Simulation summary

1. Ba2LaNbO6 in P21/c, monoclinic, temperature: 600: Boltzmann equation in r2SCAN mean phonon Γ/ω at 600 K (r2SCAN BTE) 20.97 %
2. Ba2La2Nd2Mg3HfTa2O18 in P21/c, monoclinic, temperature: 600: Boltzmann equation in r2SCAN mean phonon Γ/ω at 600 K (r2SCAN BTE) 9.56 %
3. ferroelectric BaAl2O4, temperature: 600: Boltzmann equation in r2SCAN mean phonon Γ/ω at 600 K (r2SCAN BTE) 12.60 %
4. alpha-cristobalite SiO2 in P41212, tetragonal, temperature: 600: Boltzmann equation in r2SCAN mean phonon Γ/ω at 600 K (r2SCAN BTE) 11.70 %